formula, case, method, remark, result
bare a-HfO2, "reaction Mo(PhEt)2 → Mo(PhEt)* + PhEt (Mo(PhEt)2 = bis(ethylbenzene)molybdenum), slab cell with a surface area of 1.19 nm²", ωB97M-V//r2SCAN+rVV10, r2SCAN+rVV10 missed its lab check on barriers; a higher saddle may lie on the way; a lower path may exist; an unconfirmed saddle; crowded by its periodic images; one patch of a glass that a learned potential made, Ea from the adsorbed state 1.99 eV
"W (110), bare", "reaction Hf(OiPr)4 → Hf(OiPr)3* + OiPr* (Hf(OiPr)4 = tetraisopropoxohafnium) at a full inhibitor layer of aniline (bound by aniline → C6H6N* + ½ H2; 2.7 per nm²), less one molecule per cell,, slab cell with a surface area of 1.48 nm²", rev-vdW-DF2//r2SCAN+rVV10, not checked against measurements; a lower path may exist; an unconfirmed saddle, "transition-state energy referenced to the reactants at infinite separation -0.88 eV; Ea from the adsorbed state 0.10 eV; ΔETS = ETS(with inhibitor) − ETS(without inhibitor), best site on each surface 2.02 eV"
bare (100) face of TiN, "tricarbonyl(trimethylenemethane)ruthenium adsorbed on a full inhibitor layer of octylphosphonic acid (bound by OctPO3H2 → PC8H18O3* + ½ H2; 5.0 per nm²), less one molecule per cell,, slab cell with a surface area of 1.78 nm²", rev-vdW-DF2//r2SCAN+rVV10, not checked against measurements; its electronic state is in doubt, molecular ΔE_ads (negative for binding) -0.44 eV
bare Cu(111), "reaction [C6H6N]* + HfCp2Me2 → Me* + [C6H6N]Hf(C5H5)2Me (HfCp2Me2 = bis(cyclopentadienyl)dimethylhafnium) at a full inhibitor layer of aniline (bound by aniline → C6H6N* + ½ H2; 5.4 per nm²), less one molecule per cell,, 1.48 nm² cell, gas at 10 Pa", transition-state theory on optB88-vdW//r2SCAN+rVV10, "not checked against measurements; a surface atom is drawn up, over an unknown barrier; an inhibitor lifts off the surface, over an unknown barrier; from a constrained structure, not a true saddle; with estimated vibrations", "log₁₀ of the net reaction rate per surface site (s⁻¹) at 150 °C, side reactions ignored -12.0; log₁₀ of the net reaction rate per surface site (s⁻¹) at 250 °C, side reactions ignored -9.3; log₁₀ of the net reaction rate per surface site (s⁻¹) at 350 °C, side reactions ignored -7.9"
adsorbate-free (010) face of NiSi (Miller indices referred to the Pnma cell with b shortest), "reaction HfCp(NMe2)3 → Hf(NMe2)3* + C5H5* (with further changes of bonds; HfCp(NMe2)3 = (cyclopentadienyl)tris(dimethylamido)hafnium), in-plane cell area 1.13 nm², pressure of the gas 10 Pa", transition-state theory on optB88-vdW//r2SCAN+rVV10, "r2SCAN+rVV10 missed its lab check on sticking probabilities; a lower path may exist; crowded by its periodic images; other bonds change too; the product can fall back, so it assumes a further step that takes 1 s; the slab has a lower form; with estimated vibrations", "log₁₀ of the net reaction rate per surface site (s⁻¹) at 150 °C, side reactions ignored -5.7; log₁₀ of the net reaction rate per surface site (s⁻¹) at 250 °C, side reactions ignored -3.6; log₁₀ of the net reaction rate per surface site (s⁻¹) at 350 °C, side reactions ignored -5.2; log₁₀ of the net reaction rate per surface site (s⁻¹) at 450 °C, side reactions ignored -7.3"
amorphous SiO2 with 4.1×10¹⁴ OH/cm², "reaction O-H* + HfCl4 → O-HfCl3* + HCl at a full inhibitor layer of bis(dimethylamino)dimethylsilane (bound by SiMe2(NMe2)2 + H* → SiC4H12N* + C2H7N; 2.1 per nm²), in-plane cell area 1.45 nm², pressure of the gas 10 Pa", transition-state theory on rev-vdW-DF2//r2SCAN+rVV10, "not checked against measurements; from a constrained structure, not a true saddle; one patch of a glass that a learned potential made; the slab has a lower form; the top may be a constrained point on the way into the layer; with estimated vibrations", "log₁₀ of the net reaction rate per surface site (s⁻¹) at 350 °C, side reactions ignored 1.8"
"Si(100)-(2×1), with one NH2 and one H on each dimer, and every NH2 on the same side of the row", "tricarbonyl(2,3-dimethylbutadiene)ruthenium adsorbed, 1.18 nm² cell", r2SCAN+rVV10, not checked against measurements, molecular ΔE_ads (negative for binding) -0.62 eV
"Ru (0001), bare", "dicobalt hexacarbonyl tert-butylacetylene adsorbed on a full inhibitor layer of (dimethylamino)trimethylsilane (bound by SiMe3(NMe2) → SiC5H14N* + ½ H2; 1.9 per nm²), less one molecule per cell,, in-plane cell area 1.57 nm², pressure of the gas 10 Pa", transition-state theory on r2SCAN+rVV10, not checked against measurements; with estimated vibrations, "lg θeq for molecular adsorption at 250 °C, with no reactions considered 0.0"
"OH-terminated wz-CoO(0001), 5.7 bridge-bonded OH per nm², a model for cobalt's native oxide", "reaction Ru(PhEt)(Et-chd) → Ru(PhEt)* + Et-chd (Ru(PhEt)(Et-chd) = (1-ethyl-1,4-cyclohexadiene)(ethylbenzene)ruthenium), slab cell with a surface area of 1.40 nm²", rev-vdW-DF2//r2SCAN+rVV10, not checked against measurements; this method nearly closes the oxide's gap, "E(adsorbed products) − E(separated reactants) -0.76 eV; ΔEr for non-interacting reactants going to non-interacting products -0.15 eV; ΔE_rxn (separated reactants → separated products, surface annealed) -0.07 eV; gaseous product desorption energy 0.61 eV"
bare Mo(110), "MoO2Cl2 adsorbed on a full inhibitor layer of (dimethylamino)dimethyl(3,3,3-trifluoropropyl)silane (bound by SiMe2(C2H4CF3)(NMe2) → SiC7H15NF3* + ½ H2; 2.0 per nm²), 1.54 nm² cell, gas at 10 Pa", transition-state theory on optB88-vdW//r2SCAN+rVV10, "not checked against measurements; the adsorbed precursor is ionized, so this holds only at about one per cell; with estimated vibrations", "lg θeq for molecular adsorption at 400 °C, with no reactions considered -6.4"
amorphous Al2O3 with a surface F density of 7.2 nm⁻², "reaction F* + Hf(NEtMe)4 → NEtMe* + HfF(NEtMe)3 (Hf(NEtMe)4 = tetrakis(ethylmethylamido)hafnium), slab cell with a surface area of 2.22 nm²", optB88-vdW//r2SCAN+rVV10, r2SCAN+rVV10 missed its lab check on barriers; a lower path may exist; one patch of a glass that a learned potential made; the saddle may be that of another motion; the slab has a lower form, transition-state energy referenced to the reactants at infinite separation -0.50 eV
amorphous RuO2 film on Ru(0001) bearing 3.8 OH/nm² (model of the native oxide on Ru), "tetrakis(dimethylamido)titanium adsorbed, slab cell with a surface area of 1.57 nm²", r2SCAN+rVV10, not checked against measurements; includes a change of the surface's moments; includes a rearrangement of the surface; one patch of a glass that a learned potential made, molecular ΔE_ads (negative for binding) -3.46 eV